Calculated properties

Pt$_{2}$PdSn (100) surface [P4/mmm, no. 123], terminated by a half layer of PtPd over PtSn by r2SCAN => surface energy 1.92 J/m^2
Ba$_{3}$LaTe$_{4}$ (201) surface [Cmmm, no. 65], terminated by Te over Ba$_{3}$LaTe$_{2}$ by r²SCAN+rVV10 => surface energy 0.43 J/m^2
double perovskite Sr$_{2}$MnReO$_{6}$ (10-1) surface, terminated by O over O and O by r2SCAN => surface energy 0.99 J/m^2
SmMnSi (103) surface [P4/nmm, no. 129], terminated by Si over Sm, Mn and Si by r2SCAN => surface energy 1.47 J/m^2
Ti$_{2}$Pd$_{3}$ (001) surface [Cmcm, no. 63], terminated by Ti$_{2}$Pd$_{3}$ over Ti$_{2}$Pd$_{3}$ by r2SCAN => surface energy 1.68 J/m^2
YCuOTe (102) surface [P4/nmm, no. 129], terminated by CuO over Te by r2SCAN => surface energy 0.53 J/m^2
BiMnO(AsO4) [P-1], (001) surface, ending in O over As by r²SCAN+U => surface energy 0.72 J/m^2
C12H22CaO14 [C2], (201) surface, ending in H (out of HO) over O, HO (out of H3O), H2C2, 2 H (out of H3O), HC2, O (out of HO) and O by r²SCAN+rVV10 => surface energy 0.41 J/m^2
Ag$_{2}$SnSe$_{2}$S (100) surface [Cmc2$_{1}$, no. 36], terminated by Se over Ag by r²SCAN+rVV10 => surface energy 0.25 J/m^2
La$_{2}$CrO$_{6}$ (20-1) surface [C2/c, no. 15], terminated by 2 O over O by r2SCAN => surface energy 0.61 J/m^2
NiAs-type CuSn (10-10) surface, terminated by Sn over 2 Cu by r2SCAN => surface energy 0.88 J/m^2
C$_{11}$H$_{11}$NO$_{5}$Zn (-111) surface [P-1, no. 2], terminated by 3 H over OH$_{3}$ by r²SCAN+rVV10 => surface energy 0.24 J/m^2
Bi$_{2}$AsS$_{2}$ (20-3) surface [C2/m, no. 12], terminated by S over S and As by r²SCAN+rVV10 => surface energy 0.49 J/m^2
Y5GaS9 [P-1], (010) surface, ending in half a plane of S over S by r²SCAN+rVV10 => surface energy 0.96 J/m^2
half-Heusler TaRhSn (110) surface, terminated by TaRhSn over TaRhSn by r2SCAN => surface energy 2.19 J/m^2
BaMgMnF7 [P21/c], (12-1) surface, ending in 4 F over F by r²SCAN+U => surface energy 0.49 J/m^2
A7 P (0001) surface, terminated by P over P by r²SCAN+rVV10 => surface energy 0.22 J/m^2
Y$_{5}$PtBi$_{2}$ (010) surface [Pnma, no. 62], terminated by Bi over Y by r²SCAN+rVV10 => surface energy 1.24 J/m^2
SrZr$_{4}$(AsO$_{4}$)$_{6}$ (10-14) surface [R-3, no. 148], terminated by O over Zr$_{2}$O$_{2}$ by r2SCAN => surface energy 0.96 J/m^2
SrIrPtSn$_{2}$ (101) surface [P4/nmm, no. 129], terminated by a half layer of Sr over PtSn by r2SCAN => surface energy 0.95 J/m^2
SrMg$_{4}$Ag$_{2}$ (100) surface [P4$_{2}$/mnm, no. 136], terminated by a half layer of Sr over Mg by r2SCAN => surface energy 0.81 J/m^2
CaZn$_{2}$F$_{6}$ (10-10) surface [P-31m, no. 162], terminated by a half layer of CaF$_{2}$ over Zn by r2SCAN => surface energy 0.80 J/m^2
YAgZrS4 [Imma], (011) surface, ending in half a plane of Y over Ag by r2SCAN => surface energy 0.67 J/m^2
Ba$_{2}$GeSe$_{2}$S$_{2}$ (001) surface [P2$_{1}$/m, no. 11], terminated by Ba over S by r²SCAN+rVV10 => surface energy 0.47 J/m^2